Q: What does HSE06 give for a neutral H interstitial defect in AuPt9Nb2 [No. 123] (calculated in a cell of 24 atoms)?
A: The density of states N(E) averaged over approximately E_F ± 0.4 eV is 0.230 states/eV per atom.

Task: estimate the PBEsol result for a neutral Sn vacancy in ordered In4.5Ga0.5Sn [No. 123] (calculated in a cell of 24 atoms).
Answer: density of states N(E) averaged over approximately E_F ± 0.4 eV 0.490 states/eV per atom

Q: What does MN12-SX give for a substitutional Au atom in rhombohedral Sb [No. 166] (on 1 of 32 sublattice sites)?
A: The density of states N(E) averaged over approximately E_F ± 0.4 eV is 0.221 states/eV per atom.

Q: What does r²SCAN give for neutral antisite Au on the Sc sublattice in AuPdSc2 [No. 123] (calculated in a cell of 32 atoms)?
A: The density of states N(E) averaged over approximately E_F ± 0.4 eV is 0.636 states/eV per atom.

Task: estimate the r²SCAN+SOC result for neutral antisite As on the Si sublattice in Nb5SiAs2 [No. 15] (calculated in a cell of 32 atoms).
Answer: density of states N(E) averaged over approximately E_F ± 0.4 eV 0.521 states/eV per atom

Task: estimate the r²SCAN+rVV10 result for a neutral Sn vacancy (7-fold site) in Sn7Ni3 [No. 229] (calculated in a cell of 40 atoms) (remark: doubtful).
Answer: density of states N(E) averaged over approximately E_F ± 0.4 eV 0.524 states/eV per atom

Q: What does PBEsol give for P substituting for N in Ti4InBiN2 [P-6m2] (1 in 8)?
A: The density of states N(E) averaged over approximately E_F ± 0.4 eV is 0.659 states/eV per atom.

Q: What does r²SCAN+SOC give for ZrNb2WN4 [P3m1]?
A: The density of states N(E) averaged over approximately E_F ± 0.4 eV is 0.302 states/eV per atom.

Task: estimate the r²SCAN+rVV10 result for SnIn4Mg4 [No. 139].
Answer: density of states N(E) averaged over approximately E_F ± 0.4 eV 0.373 states/eV per atom

Q: What does r²SCAN give for Zr3O [R-3c]?
A: The density of states N(E) averaged over approximately E_F ± 0.4 eV is 0.524 states/eV per atom.

Task: estimate the r²SCAN+SOC result for neutral antisite Nb on the W sublattice in ordered NbW0.5Mo0.5 [No. 123] (calculated in a cell of 32 atoms).
Answer: density of states N(E) averaged over approximately E_F ± 0.4 eV 0.696 states/eV per atom

Task: estimate the HSE06 result for a neutral Al vacancy (site 4 of 5) in InAl5N5As [P3m1] (36-atom cell).
Answer: density of states N(E) averaged over approximately E_F ± 0.4 eV 0.054 states/eV per atom